First-principles data

crystal & space group & system & experimental value & functional & remark & result \\
\hline
Pb₆SSe₅ & #12 & at 1 GPa & - & PBE & - & calculated band gap Eg 0.38 eV \\
As₂CdMgO₇ & #5 & - & - & MACE-MPA-0 (machine-learned potential) & without LO-TO splitting & ω_max(Γ) 866 cm-1 \\
CoNi₃Si₆Ti₂ & #38 & - & - & MACE-MPA-0 (machine-learned potential) & doubtful: it relaxed to a cell whose proportions differ from the given one's by over 8% & volume per atom 13.6 Å³ per atom \\
InMgPd₂ & #225 & - & - & LDA & - & volume per atom 15.8 Å³ per atom \\
B2 RuHf & Pm-3m & - & - & LDA & - & compression modulus 228 GPa \\
Cd3HgS3Se & Pm & +1.5% uniaxial strain along [001] & - & PBE+D3 & - & CBM effective mass 0.08 m0 \\
MnFe2PtCo8 & Pmm2 & - & - & PET-OMat-S (machine-learned potential) & - & compression modulus 141 GPa \\
thallium(I) chloride & #225 & +0.75% uniaxial strain along [001] & unstrained TlCl (CsCl structure, Pm-3m): smallest direct gap = 3.41 eV (4.2 K, X6+ to X6-) & GW (G0W0@PBE) & - & calculated lowest direct bandgap 3.965 eV \\
titanium monosilicide & #225 & - & - & PBEsol & - & volume per atom 16.0 Å³ per atom \\
SSeSnZn & - & atomically thin sheet & - & PET-MAD-S 1.6 (machine-learned potential) & doubtful: it relaxed to a cell whose proportions differ from the given one's by over 8% & lowest optical-branch frequency at the BZ center (negative for an imaginary mode) 78.58 cm-1 \\
Ba2BiTaO6 & P4/mmm & - & - & PBE & - & formation energy from the elements -2.37 eV per atom \\
HfZrN2 & P4/mmm & +3% biaxial strain in the (001) plane, other dimensions held & - & SevenNet-l3i5 (machine-learned potential) & - & lowest optical-branch frequency at the BZ center (negative for an imaginary mode) 126.5 cm-1 \\